Within r2SCAN, LaAuSe2 in Pnnm (-4.5% (010) biaxial strain, out-of-plane dimension fixed) is found to have an energy relative to the unstrained cell of 35.90 meV/atom and a mean in-plane stress, positive in tension of -4.902 GPa. Within r2SCAN+D3(BJ)-ATM, Ca3N2 in P-3m1 (biaxially strained by -1.2% in the (10-10) plane) is found to have an energy relative to the unstrained cell of 0.859 meV/atom and a mean in-plane stress, positive in tension of -0.671 GPa. zinc-blende BP in F-43m (+1% uniaxial deformation along [110]) was studied in CHGNet 0.3.0 (machine-learned potential), where its energy relative to the unstrained cell equals 0.343 meV/atom and its uniaxial stress, positive in tension equals 0.974 GPa. Within PBEsol, CaCdZn2S4 in Amm2 (-0.75% uniaxial deformation along [100]) is found to have an energy relative to the unstrained cell of 0.249 meV/atom and a uniaxial stress, positive in tension of -0.464 GPa.